Simulation summary

r²SCAN+rVV10//rev-vdW-DF2 run on HCN on Ru(0001) (remark: the same calculation in rev-vdW-DF2 missed its lab check on binding energies) finished: harmonic free energy of adsorption at 10 Pa (200 °C) = -1.08 eV, harmonic free energy of adsorption at 10 Pa (300 °C) = -0.83 eV, harmonic free energy of adsorption at 10 Pa (400 °C) = -0.58 eV